First-principles data

## A-lanthanum oxide, C substituting for La, net magnetization 1 μB (q = 0), 0 μB (q = -1), metastable geometry for q = 0
DD-r2SCAN results
remark: it has rearranged away from the named sites; one charge is never the lowest (negative U); one vibration describes it poorly; the host also self-traps holes; such values missed their lab check
emission bandwidth at 0 K for hole capture by a center of charge -1: 0.58 eV

## baddeleyite-type hafnium oxide, C-La pair (C<sub>O</sub>–La<sub>Hf</sub>), O site, CN = 3 (Hf), d<sub>avg</sub> = 2.08 Å, M = 2 μB (q = +1), 1 μB (q = 0), metastable at q = 0
HSE06 results
remark: it has rearranged away from the named sites; one charge is never the lowest (negative U); the host also self-traps holes; such values missed their lab check
emission bandwidth at 0 K for hole capture by a center of charge 0: 0.53 eV

## 4H-silicon carbide, Mg-vacancy pair (Mg<sub>Si</sub>–V<sub>Si</sub>), Si_k–Si_k site pair, M(q = +1) = 1 μ_B, M(q = 0) = 0 μ_B
HISS results
remark: the spin is unsure; may be a broken-symmetry spin state; the same atoms are lower as another defect; such values missed their lab check
emission FWHM at 0 K for electron capture in charge state +1: 0.45 eV

## ordered Hf<sub>0.5</sub>Zr<sub>0.5</sub>O<sub>2</sub> (Pc, No. 7), F substituting for O, O site, 1 Hf + 2 Zr neighbours at a mean 2.11 Å, net moment 0 μB at charge +1 and 1 μB at charge 0, metastable form at charge +1
DD-r2SCAN results
remark: the host also self-traps holes; such values missed their lab check
emission bandwidth at 0 K for hole capture by a center of charge 0: 0.57 eV

## sapphire (alumina), C-vacancy pair (C<sub>O</sub>–V<sub>O</sub>), net magnetization 1 μB (q = -1), 0 μB (q = -2), metastable geometry for q = -1
HISS results
remark: such values missed their lab check
emission FWHM at 0 K for electron capture in charge state -1: 0.76 eV
emission bandwidth at 0 K for hole capture by a center of charge -2: 0.72 eV

## cubic gallium phosphide, Ti substituting for Ga, total spin moment of 1 μB in the 0 charge state and 2 μB in the -1 charge state
HSE06 results
remark: such values missed their lab check
emission FWHM at 0 K for electron capture in charge state 0: 0.13 eV
emission bandwidth at 0 K for hole capture by a center of charge -1: 0.13 eV

## monoclinic gallium oxide, H-O pair (H<sub>i</sub>–O<sub>i</sub>), total spin moment of 1 μB in the +2 charge state and 0 μB in the +1 charge state
HISS results
remark: the pair isn't bound at some charges; such values missed their lab check
emission FWHM at 0 K for electron capture in charge state +2: 0.66 eV

## wurtzite gallium nitride, Be-vacancy pair (Be<sub>Ga</sub>–V<sub>Ga</sub>), net magnetization 1 μB (q = +1), 0 μB (q = 0), metastable geometry for q = 0
HISS results
remark: the same atoms are lower as another defect; such values missed their lab check
emission FWHM at 0 K for electron capture in charge state +1: 0.47 eV
emission bandwidth at 0 K for hole capture by a center of charge 0: 0.48 eV

## beta-silicon nitride, P-P pair (P<sub>Si</sub>–P<sub>Si</sub>), net magnetization 1 μB (q = +1), 0 μB (q = 0), metastable geometry for q = +1
HISS results
remark: it has rearranged away from the named sites; one charge is never the lowest (negative U); such values missed their lab check
emission FWHM at 0 K for electron capture in charge state +1: 0.74 eV
emission bandwidth at 0 K for hole capture by a center of charge 0: 0.64 eV

## wurtzite AlN (P63mc), W on Al's site, net spin 3 μB at charge 0 and 4 μB at charge -1
r2SCAN results
remark: the spin is unsure; such values missed their lab check
emission bandwidth at 0 K for hole capture by a center of charge -1: 0.46 eV

## C (Fd-3m), Au on C's site, net spin 2 μB at charge +1 and 3 μB at charge 0
r2SCAN results
remark: the spin is unsure; such values missed their lab check
emission FWHM at 0 K for electron capture in charge state +1: 0.16 eV

## diamond cubic silicon, Bi-C pair (Bi<sub>Si</sub>–C<sub>Si</sub>), total spin moment of 0 μB in the +1 charge state and 1 μB in the 0 charge state
HSE06 results
remark: such values missed their lab check
emission FWHM at 0 K for electron capture in charge state +1: 0.12 eV
emission bandwidth at 0 K for hole capture by a center of charge 0: 0.24 eV

## rhombohedral lanthanum aluminate (R-3c, No. 167), Sb substituting for Al, total spin moment of 1 μB in the +1 charge state and 0 μB in the 0 charge state
HISS results
remark: one charge is never the lowest (negative U); such values missed their lab check
emission bandwidth at 0 K for hole capture by a center of charge 0: 0.59 eV

## cubic yttrium oxide, Mn substituting for Y, Y site surrounded by 6 O atoms averaging 2.28 Å away, m<sub>tot</sub>(q = 0) = 4 μB, m<sub>tot</sub>(q = -1) = 5 μB
HISS results
remark: such values missed their lab check
emission FWHM at 0 K for electron capture in charge state 0: 0.73 eV

## zinc-blende gallium arsenide, B-vacancy pair (B<sub>Ga</sub>–V<sub>As</sub>), total spin moment of 0 μB in the +3 charge state and 1 μB in the +2 charge state
HSE06 results
remark: one charge is never the lowest (negative U); such values missed their lab check
emission FWHM at 0 K for electron capture in charge state +3: 0.08 eV

## hexagonal germanium dioxide, Al substituting for Ge, net magnetization 2 μB (q = +1), 1 μB (q = 0), metastable geometry for q = 0
HISS results
remark: such values missed their lab check
emission FWHM at 0 K for electron capture in charge state +1: 0.65 eV

## zinc-blende SiGe (F-43m), P on Ge's site next to a vacancy of Si, an ordered alloy, net spin 1 μB at charge 0 and 2 μB at charge -1
HSE06 results
remark: the spin is unsure; such values missed their lab check
emission FWHM at 0 K for electron capture in charge state 0: 0.09 eV
emission bandwidth at 0 K for hole capture by a center of charge -1: 0.07 eV

## c-boron nitride, B-on-N antisite, total spin moment of 0 μB in the +2 charge state and 1 μB in the +1 charge state
HISS results
remark: a lower electronic state was found; the spin is unsure; such values missed their lab check
emission FWHM at 0 K for electron capture in charge state +2: 0.63 eV

## zinc-blende InP (F-43m), Sb on In's site, net spin 1 μB at charge +1 and 0 μB at charge 0
HISS results
remark: such values missed their lab check
emission bandwidth at 0 K for hole capture by a center of charge 0: 0.16 eV

## cubic scandium oxide (Ia-3, No. 206), vacancy on the Sc sublattice, Sc site surrounded by 6 O atoms averaging 2.12 Å away, m<sub>tot</sub>(q = +1) = 0 μB, m<sub>tot</sub>(q = 0) = 1 μB
HISS results
remark: the spin is unsure; may be a broken-symmetry spin state; such values missed their lab check
emission FWHM at 0 K for electron capture in charge state +1: 0.65 eV